Calculated properties

1. [Ce(C3H2O4)2(H2O)4]⁻ anion in water, square antiprismatic, doublet, ligand bound by 4 carboxyl O; ligand, in any protonation state: malonate: B3LYP-D4/C-PCM with no outer waters highest harmonic wavenumber 3840 cm-1
2. [As(C3H2O4)(OH)2]⁻ anion in water, seesaw, singlet, ligand bound by 2 carboxyl O; ligand, in any protonation state: malonate: B3LYP-D4/C-PCM with no outer waters highest harmonic wavenumber 3734 cm-1
3. [TiO(C6H5NO2)(H2O)4]2+ cation in aqueous media, distorted octahedral, singlet, ligand bound by 1 carboxyl O, protonated at ring N; ligand, in any protonation state: picolinate: B3LYP-D4/C-PCM with no outer waters highest harmonic wavenumber 3838 cm-1
4. [WO2(C2H3O2)2(OH)(H2O)]⁻ anion in water, distorted octahedral, singlet, ligand bound by 2 carboxyl O; ligand, in any protonation state: acetate: B3LYP-D4/C-PCM with no outer waters highest harmonic wavenumber 3820 cm-1
5. [Hf(C2H3O2)2(OH)3(H2O)]⁻ anion in water, pentagonal bipyramidal, singlet, ligand bound by 3 carboxyl O; ligand, in any protonation state: acetate: B3LYP-D4/C-PCM with no outer waters highest harmonic wavenumber 3848 cm-1
6. [Au(CH3N5)2(OH)2]⁺ in aqueous solution, square planar, singlet, ligand bound by 2 ring N, protonated at ring N ×2; ligand, in any protonation state: 5-aminotetrazolate: B3LYP-D4/C-PCM with no outer waters highest harmonic wavenumber 3756 cm-1
7. [Ce(C2H6O7P2)(H2O)6]⁺ in aqueous solution, capped square antiprismatic, doublet, ligand bound by 1 alcohol OH and 2 phosphoryl O, protonated at coordinated alcohol O and phosphoryl O ×2; ligand, in any protonation state: 1-hydroxyethane-1,1-diphosphonate: B3LYP-D4/C-PCM with no outer waters highest harmonic wavenumber 3840 cm-1
8. [Au(C3H3O4)(H2O)] species in an aqueous medium, linear, singlet, ligand bound by 1 carboxyl O, protonated at carboxyl O; ligand, in any protonation state: malonate: B3LYP-D4/C-PCM with no outer waters highest harmonic wavenumber 3775 cm-1
9. aqueous [Hf(C3H4O3)(OH)4]²⁻ ion, distorted octahedral, singlet, ligand bound by 1 alcohol O and 1 carboxyl O; ligand, in any protonation state: L-lactate: B3LYP-D4/C-PCM with no outer waters highest harmonic wavenumber 3842 cm-1
10. [Fe(C6H4O2)(OH)(H2O)2]⁻ anion in water, distorted trigonal bipyramidal, quintet, ligand bound by 2 phenolic O; ligand, in any protonation state: catecholate: B3LYP-D4/C-PCM with no outer waters highest harmonic wavenumber 3838 cm-1
11. aqueous [Fe(C6H5O7)(OH)(H2O)2]²⁻ ion, octahedral, quintet, ligand bound by 1 alcohol OH and 2 carboxyl O, protonated at coordinated alcohol O; ligand, in any protonation state: citrate: B3LYP-D4/C-PCM with no outer waters highest harmonic wavenumber 3838 cm-1
12. [Sr(HSO4)(H2O)7]⁺ in aqueous solution, square antiprismatic, singlet, ligand bound by 1 sulfuryl O, protonated at sulfuryl O; ligand, in any protonation state: sulfate: B3LYP-D4/C-PCM with no outer waters highest harmonic wavenumber 3850 cm-1
13. [Ba(H2O)9]2+ cation in aqueous media, tricapped trigonal prismatic, singlet: B3LYP-D4/C-PCM with no outer waters highest harmonic wavenumber 3852 cm-1
14. aqueous [Pt(CH2N5)2(H2O)2], square planar, singlet, ligand bound by 2 ring N; ligand, in any protonation state: 5-aminotetrazolate: B3LYP-D4/C-PCM with no outer waters highest harmonic wavenumber 3742 cm-1
15. [Zn(C10H12N2O8)(OH)]3− in water, distorted octahedral, singlet, ligand bound by 2 amine N and 3 carboxyl O; ligand, in any protonation state: ethylenediaminetetraacetate: B3LYP-D4/C-PCM with no outer waters highest harmonic wavenumber 3819 cm-1